{"compound": "trigonal Ta2N", "space_group": "P-3m1", "method": "PBEsol on rescaled r2SCAN geometries", "remark": "not checked against measurements", "area-normalized bulk ballistic conductance G_bal/A along [10-10] at 300 K [×10¹⁵ S/m²]": 0.697}
{"compound": "tetragonal Ta2Si", "space_group": "I4/mcm", "method": "PBEsol on rescaled r2SCAN geometries", "remark": "not checked against measurements", "area-normalized bulk ballistic conductance G_bal/A along [1-1-1] at 300 K [×10¹⁵ S/m²]": 0.442}
{"compound": "cubic PtAl2", "space_group": "Fm-3m", "method": "RPBE on rescaled r2SCAN geometries", "remark": "not checked against measurements", "area-normalized bulk ballistic conductance G_bal/A along [110] at 300 K [×10¹⁵ S/m²]": 0.865}
{"compound": "Pd2Al3", "space_group": "P-3m1", "method": "RPBE on rescaled r2SCAN geometries", "remark": "not checked against measurements", "area-normalized bulk ballistic conductance G_bal/A along [1-100] at 300 K [×10¹⁵ S/m²]": 0.560}